First-principles data

[DFT (PBEsol)] monoclinic Hf2Zr5CN6 (#8), ε_biax = +2.4% in the (001) plane: DOS near EF (about ±0.4 eV) = 0.301 states/eV per atom, strain energy Es = 20.55 meV/atom, ⟨σ∥⟩ (tension positive) = 11.45 GPa
[DFT-LDA] trigonal TaNb3Co8 (#156), in the ferromagnetic phase: DOS near EF (about ±0.4 eV) = 1.462 states/eV per atom, largest on-site spin moment = 0.001 μB
[revTPSS] hexagonal Sn3C2Ge (#186): DOS near EF (about ±0.4 eV) = 0.227 states/eV per atom
[DFT-LDA] orthorhombic RuCu3Al8 (#21), ε_biax = -1% in the (010) plane: DOS near EF (about ±0.4 eV) = 0.391 states/eV per atom, ⟨σ∥⟩ (tension positive) = -1.998 GPa